[r2SCAN+rVV10] substrate-free ZrO2 film with a thickness of 16 cation layers, cut parallel to the (011) plane of the polar Pca21 crystal, polar axis c, bare, faces named by its polarization as cut (remark: not checked against measurements; the film left that phase as it relaxed, and what it became depends on the search): average bond length in cation layer 7 from the positive polar surface = 2.129 angstrom, average bond length in cation layer 8 from the positive polar surface = 2.131 angstrom, average bond length in cation layer 9 from the positive polar surface = 2.131 angstrom, average bond length in cation layer 10 from the positive polar surface = 2.128 angstrom, average bond length in cation layer 11 from the positive polar surface = 2.133 angstrom, average bond length in cation layer 12 from the positive polar surface = 2.127 angstrom
[r2SCAN+rVV10] substrate-free HfO2 film with a thickness of 8 cation layers, cut parallel to the (011) plane of the polar Pca21 crystal, polar axis c, in-plane lattice relaxed, with areas as cut, bare, faces named by its polarization as cut (remark: not checked against measurements; the film left that phase as it relaxed, and what it became depends on the search): average bond length in cation layer 7 from the positive polar surface = 2.128 angstrom, average bond length in cation layer 8 from the positive polar surface = 2.100 angstrom
[r2SCAN+rVV10] freestanding Hf0.5Zr0.5O2 membrane with (210) faces and 12 cation layers, derived from the antipolar orthorhombic Pbca polymorph, indexed on a 10.0 × 5.2 × 5.1 Å cell, Hf and Zr in alternate planes, bare (remark: not checked against measurements): mean cation–anion bond length in cation layer 7 (numbered from the higher-vacuum-level side) = 2.142 angstrom, mean cation–anion bond length in cation layer 8 (numbered from the higher-vacuum-level side) = 2.142 angstrom, mean cation–anion bond length in cation layer 9 (numbered from the higher-vacuum-level side) = 2.141 angstrom, mean cation–anion bond length in cation layer 10 (numbered from the higher-vacuum-level side) = 2.137 angstrom, mean cation–anion bond length in cation layer 11 (numbered from the higher-vacuum-level side) = 2.138 angstrom, mean cation–anion bond length in cation layer 12 (numbered from the higher-vacuum-level side) = 2.069 angstrom